DFT results

Compound & Space group & Functional & Result \\
\hline
MoTaHf & Imma & r2SCAN & second-order elastic constant C11 291 GPa; second-order elastic constant C12 127 GPa; second-order elastic constant C13 154 GPa; second-order elastic constant C22 256 GPa; second-order elastic constant C23 148 GPa; second-order elastic constant C33 265 GPa \\
Ga₄Rh₅Fe & P4/mmm & r2SCAN & second-order elastic constant C11 302 GPa; second-order elastic constant C12 167 GPa; second-order elastic constant C13 167 GPa; second-order elastic constant C33 305 GPa; second-order elastic constant C44 91.3 GPa; second-order elastic constant C66 96.1 GPa \\
MnV₈ & I4/mmm & r2SCAN & second-order elastic constant C11 254 GPa; second-order elastic constant C12 85.3 GPa; second-order elastic constant C13 94.4 GPa; second-order elastic constant C33 226 GPa; second-order elastic constant C44 11.5 GPa; second-order elastic constant C66 14.0 GPa \\
Hf7As4 & C2/m & r2SCAN & second-order elastic constant C46 9.4 GPa \\
Co₃MnP₄ & Pm & r2SCAN & second-order elastic constant C44 141 GPa; second-order elastic constant C55 148 GPa; second-order elastic constant C66 137 GPa; second-order elastic constant C15 -2.2 GPa; second-order elastic constant C25 -2.2 GPa; second-order elastic constant C35 1.8 GPa \\
AlGa₂Rh & Cmcm & r2SCAN & second-order elastic constant C44 54.0 GPa; second-order elastic constant C55 83.8 GPa; second-order elastic constant C66 57.6 GPa \\
Cu₂La₂O₅ & P-1 & r2SCAN & second-order elastic constant C44 56.8 GPa; second-order elastic constant C55 62.7 GPa; second-order elastic constant C66 54.9 GPa; second-order elastic constant C14 0.9 GPa; second-order elastic constant C15 10.6 GPa; second-order elastic constant C16 -2.2 GPa \\
FeHC₅O₄ & C2/m & r2SCAN & second-order elastic constant C11 48.7 GPa; second-order elastic constant C12 22.5 GPa; second-order elastic constant C13 36.9 GPa; second-order elastic constant C22 255 GPa; second-order elastic constant C23 93.5 GPa; second-order elastic constant C33 148 GPa \\
PbFCl-type GdOCl & - & r2SCAN & second-order elastic constant C11 164 GPa; second-order elastic constant C12 55.7 GPa; second-order elastic constant C13 61.0 GPa; second-order elastic constant C33 83.5 GPa; second-order elastic constant C44 34.4 GPa; second-order elastic constant C66 66.9 GPa \\
IrInSr₂O₆ double perovskite & - & r2SCAN & second-order elastic constant C46 0.5 GPa \\
AlTi₄C₂ & Cmcm & r2SCAN & second-order elastic constant C44 88.0 GPa; second-order elastic constant C55 144 GPa; second-order elastic constant C66 164 GPa \\
Au₃Pd₄Mg & I4/mmm & r2SCAN & second-order elastic constant C11 192 GPa; second-order elastic constant C12 123 GPa; second-order elastic constant C13 143 GPa; second-order elastic constant C33 191 GPa; second-order elastic constant C44 75.6 GPa; second-order elastic constant C66 51.2 GPa \\
Au₂AsTe & Cm & r2SCAN+rVV10 & second-order elastic constant C46 11.1 GPa \\
RhPt₂S₆ & C2/m & r2SCAN+rVV10 & second-order elastic constant C44 45.2 GPa; second-order elastic constant C55 8.1 GPa; second-order elastic constant C66 6.1 GPa; second-order elastic constant C15 -7.0 GPa; second-order elastic constant C25 10.9 GPa; second-order elastic constant C35 22.8 GPa \\
C16H20NiO10 & P-1 & r2SCAN+rVV10 & second-order elastic constant C11 57.9 GPa; second-order elastic constant C12 13.1 GPa; second-order elastic constant C13 42.5 GPa; second-order elastic constant C22 29.4 GPa; second-order elastic constant C23 13.5 GPa; second-order elastic constant C33 59.3 GPa \\
Co₆HfGe₆ & P6/mmm & r2SCAN & second-order elastic constant C11 324 GPa; second-order elastic constant C12 93.5 GPa; second-order elastic constant C13 117 GPa; second-order elastic constant C33 446 GPa; second-order elastic constant C44 92.9 GPa \\